Computed values

| compound | symmetry | system | theory | remark | surface energy [J/m²] |
|---|---|---|---|---|---|
| perovskite LuGaO$_{3}$ | - | (100)-oriented surface, film thickness 11.0 Å | r²SCAN+rVV10 | - | 1.8 |
| trigonal Te | P3121 | (0001) surface, 4.0 Å film | DFT (PBEsol) | - | 0.6 |
| YRh$_{4}$Ge$_{2}$ | P4$_{2}$/mnm | (001)-oriented surface, film thickness 3.8 Å | HISS | doubtful: it includes the strain energy of another functional's geometry | 1.9 |
| Zr$_{5}$Ga$_{3}$ | I4/mcm | (101)-oriented surface, film thickness 4.8 Å | DFT (PBEsol) | - | 1.8 |
| RuNiCuAl$_{2}$ | I4mm | (110)-oriented surface, film thickness 6.3 Å | DFT (PBEsol) | - | 2.1 |
| MgY$_{6}$Ru$_{5}$ | Immm | (001)-oriented surface, film thickness 7.2 Å | hybrid DFT (HSE06) | doubtful: it includes the strain energy of another functional's geometry | 1.8 |
| FeAlO$_{4}$ | I4$_{1}$md | (100)-oriented surface, film thickness 9.3 Å | PET-OMat-S (machine-learned potential) | not the ground state | 0.5 |
| NdCo2B2(100) surface | I4/mmm | thickness t = 3.5 Å | DFT (PBEsol) | - | 2.6 |